First-principles data

| Compound | Space group | Method | Frequency of the most intense IR-active phonon [cm⁻¹] | IR intensity of the most intense mode [km/mol] | Total infrared absorption intensity [km/mol] | Highest longitudinal-optic (LO) polar mode frequency [cm⁻¹] |
|---|---|---|---|---|---|---|
| Li2B2S5 | Cmcm | r2SCAN | 871 | 1476 | 3239 | 957 |
| MgNiO2 | R-3m | r2SCAN+U and HSE06 | 405 | 1498 | 2307 | 674 |
| wolframite InTaO4 | - | r2SCAN | 615 | 1327 | 6489 | 812 |
| Ag2BiO3 | Pnn2 | r2SCAN | 269 | 1062 | 4028 | 516 |
| K2AgF4 | Cmce | PBEsol+U | 387 | 287 | 1132 | 448 |
| CdZnTe2 | I-42d | r2SCAN+rVV10 and r2SCAN | 174 | 118 | 520 | 197 |
| Sr3Cu2Sc2O5S2 | I4/mmm | r2SCAN | 545 | 2937 | 11257 | 805 |
| Pr3Sb5O12 | I-43m | r2SCAN | 425 | 6299 | 18142 | 692 |
| CuCr3O8 | C2/m | r2SCAN+U and PBEsol+U | 746 | 4677 | 14790 | 960 |
| V(PO4)F | P-1 | r2SCAN+U and HSE06 | 894 | 2010 | 11325 | 1241 |
| FeAlTeO6 | P-31c | r2SCAN+U and HSE06 | 550 | 2683 | 8282 | 793 |
| glaserite-type K3Na(SeO4)2 | P-3m1 | r2SCAN | 858 | 1677 | 4190 | 963 |
| Ca2Ta2O7 | Cmc21 | r2SCAN | 211 | 2202 | 14628 | 883 |
| Na2P2S6 | P21/m | r2SCAN | 526 | 1036 | 2892 | 693 |
| Y7CoI12 | R-3 | r2SCAN+rVV10 and r2SCAN | 257 | 930 | 3162 | 269 |
| Ca3Ga4O9 | Cmm2 | r2SCAN | 324 | 546 | 8997 | 791 |